When Cl on O's site next to Y on Zr's site in monoclinic ZrO2 (P21/c) (in its lowest form at each charge) is calculated with HSE06 (remark: the supercell may bias an open shell's anisotropy; unreliable, as a carrier is only weakly bound; not checked against measurements), the ε(0/-1) − E_VBM at ΔV/V = -1.5% (hydrostatic) is 5.014 eV, the ε(0/-1) − E_VBM at ΔV/V = +1.5% (hydrostatic) is 4.943 eV, the (0/-1) charge transition level above the VBM at -2% biaxial strain in the (001) plane is 5.071 eV, the (0/-1) charge transition level above the VBM at +2% biaxial strain in the (001) plane is 4.918 eV, the Fermi level above E_V at which the stable charge state changes between 0 and -1, at -1% strain under uniaxial stress along [100] is 5.014 eV and the Fermi level above E_V at which the stable charge state changes between 0 and -1, at +1% strain under uniaxial stress along [100] is 4.926 eV.
We ran HSE06 on the complex formed by the F vacancy and a Na-on-Ca substitution in fluorite calcium difluoride (lowest-energy configuration for each charge state) (remark: the supercell may bias an open shell's anisotropy; not checked against measurements) and found that its ε(+1/0) − E_VBM at ΔV/V = -1.5% (hydrostatic) is 0.723 eV, its ε(+1/0) − E_VBM at ΔV/V = +1.5% (hydrostatic) is 0.751 eV, its charge transition level ε(+1/0) relative to the VBM at -2% biaxial strain in the (001) plane, most favorable defect orientation is 0.702 eV, its charge transition level ε(+1/0) relative to the VBM at +2% biaxial strain in the (001) plane, most favorable defect orientation is 0.742 eV, its (+1/0) charge transition level above the VBM at -1% strain under uniaxial stress along [110], most favorable defect orientation is 0.740 eV and its (+1/0) charge transition level above the VBM at +1% strain under uniaxial stress along [110], most favorable defect orientation is 0.741 eV.
We ran HSE06 on the complex formed by a Sr-on-Hf substitution and a C-on-O substitution in ordered Hf₀.₅Zr₀.₅O₂ (Pc, monoclinic) (chemically ordered alloy, most stable configuration at every charge state) (remark: the supercell may bias an open shell's anisotropy; its two charges lie on unlike sites or axes; not checked against measurements) and found that its ε(0/-1) − E_VBM at ΔV/V = -1.5% (hydrostatic) is 3.389 eV, its ε(0/-1) − E_VBM at ΔV/V = +1.5% (hydrostatic) is 3.433 eV, its (0/-1) charge transition level above the VBM at -2% biaxial strain in the (001) plane is 3.128 eV, its Fermi level above E_V at which the stable charge state changes between 0 and -1, at -1% strain under uniaxial stress along [100] is 3.456 eV and its Fermi level above E_V at which the stable charge state changes between 0 and -1, at +1% strain under uniaxial stress along [100] is 3.367 eV.
When Ca on Ga's site next to Sn on Ga's site in wurtzite GaN (P63mc) (in its lowest form at each charge) is calculated with HSE06 (remark: not checked against measurements), the ε(+1/0) − E_VBM at ΔV/V = -1.5% (hydrostatic) is 0.259 eV, the ε(+1/0) − E_VBM at ΔV/V = +1.5% (hydrostatic) is 0.270 eV, the (+1/0) charge transition level above the VBM at -2% biaxial strain in the (001) plane is 0.200 eV, the (+1/0) charge transition level above the VBM at +2% biaxial strain in the (001) plane is 0.184 eV, the (+1/0) charge transition level above the VBM at -1% strain under uniaxial stress along [100], most favorable defect orientation is 0.220 eV and the (+1/0) charge transition level above the VBM at +1% strain under uniaxial stress along [100], most favorable defect orientation is 0.240 eV.
When Ag on Zn's site next to interstitial Li in wurtzite ZnO (P63mc) (in its lowest form at each charge) is calculated with HSE06 (remark: not checked against measurements), the ε(+1/0) − E_VBM at ΔV/V = -1.5% (hydrostatic) is 0.634 eV, the ε(+1/0) − E_VBM at ΔV/V = +1.5% (hydrostatic) is 0.636 eV, the (+1/0) charge transition level above the VBM at -2% biaxial strain in the (001) plane is 0.636 eV, the (+1/0) charge transition level above the VBM at +2% biaxial strain in the (001) plane is 0.622 eV, the (+1/0) charge transition level above the VBM at -1% strain under uniaxial stress along [100], most favorable defect orientation is 0.626 eV and the (+1/0) charge transition level above the VBM at +1% strain under uniaxial stress along [100], most favorable defect orientation is 0.629 eV.
We ran HSE06 on Ge on Cd's site in zinc-blende CdTe (F-43m) (in its lowest form at each charge) (remark: not checked against measurements) and found that its ε(+2/+1) − E_VBM at ΔV/V = -1.5% (hydrostatic) is 0.516 eV, its ε(+2/+1) − E_VBM at ΔV/V = +1.5% (hydrostatic) is 0.534 eV, its (+2/+1) charge transition level above the VBM at -2% biaxial strain in the (001) plane is 0.461 eV, its (+2/+1) charge transition level above the VBM at +2% biaxial strain in the (001) plane is 0.441 eV, its Fermi level above E_V at which the stable charge state changes between +2 and +1, at -1% strain under uniaxial stress along [110] is 0.482 eV and its Fermi level above E_V at which the stable charge state changes between +2 and +1, at +1% strain under uniaxial stress along [110] is 0.501 eV.
When the complex formed by the Ga vacancy and a Se-on-As substitution in zinc-blende gallium monoarsenide (F4̄3m, cubic) (lowest-energy configuration for each charge state) is calculated with HSE06 (remark: the spin is unsure), the ε(0/-1) − E_VBM at ΔV/V = -1.5% (hydrostatic) is 0.264 eV, the ε(0/-1) − E_VBM at ΔV/V = +1.5% (hydrostatic) is 0.278 eV, the charge transition level ε(0/-1) relative to the VBM at +2% biaxial strain in the (001) plane, most favorable defect orientation is 0.151 eV, the (0/-1) charge transition level above the VBM at -1% strain under uniaxial stress along [110], most favorable defect orientation is 0.204 eV and the (0/-1) charge transition level above the VBM at +1% strain under uniaxial stress along [110], most favorable defect orientation is 0.250 eV.
When the complex formed by a Hf-on-Al substitution and a Cl-on-O substitution in alpha-aluminium oxide (lowest-energy configuration for each charge state) is calculated with HSE06 (remark: the pair may not be bound; the supercell may bias an open shell's anisotropy; not checked against measurements), the ε(+2/+1) − E_VBM at ΔV/V = -1.5% (hydrostatic) is 6.062 eV, the ε(+2/+1) − E_VBM at ΔV/V = +1.5% (hydrostatic) is 6.024 eV, the (+2/+1) charge transition level above the VBM at -2% biaxial strain in the (001) plane is 6.020 eV, the (+2/+1) charge transition level above the VBM at +2% biaxial strain in the (001) plane is 5.829 eV, the (+2/+1) charge transition level above the VBM at -1% strain under uniaxial stress along [100], most favorable defect orientation is 6.038 eV and the (+2/+1) charge transition level above the VBM at +1% strain under uniaxial stress along [100], most favorable defect orientation is 6.014 eV.
When the complex formed by a Nb-on-Hf substitution and a F-on-O substitution in m-hafnium dioxide (lowest-energy configuration for each charge state) is calculated with HSE06 (remark: the pair may not be bound; the supercell may bias an open shell's anisotropy; its two charges lie on unlike sites or axes; not checked against measurements), the ε(+2/+1) − E_VBM at ΔV/V = -1.5% (hydrostatic) is 3.421 eV, the ε(+2/+1) − E_VBM at ΔV/V = +1.5% (hydrostatic) is 3.371 eV, the (+2/+1) charge transition level above the VBM at -2% biaxial strain in the (001) plane is 3.590 eV, the (+2/+1) charge transition level above the VBM at +2% biaxial strain in the (001) plane is 3.252 eV, the Fermi level above E_V at which the stable charge state changes between +2 and +1, at -1% strain under uniaxial stress along [100] is 3.447 eV and the Fermi level above E_V at which the stable charge state changes between +2 and +1, at +1% strain under uniaxial stress along [100] is 3.322 eV.
When P on Si's site next to a vacancy of O in ZrSiO4 (I41/amd) (in its lowest form at each charge) is calculated with HSE06 (remark: the supercell may bias an open shell's anisotropy; not checked against measurements), the ε(+1/0) − E_VBM at ΔV/V = -1.5% (hydrostatic) is 5.513 eV, the ε(+1/0) − E_VBM at ΔV/V = +1.5% (hydrostatic) is 5.384 eV, the (+1/0) charge transition level above the VBM at -2% biaxial strain in the (001) plane is 5.461 eV, the (+1/0) charge transition level above the VBM at +2% biaxial strain in the (001) plane is 5.423 eV, the (+1/0) charge transition level above the VBM at -1% strain under uniaxial stress along [100], most favorable defect orientation is 5.452 eV and the (+1/0) charge transition level above the VBM at +1% strain under uniaxial stress along [100], most favorable defect orientation is 5.460 eV.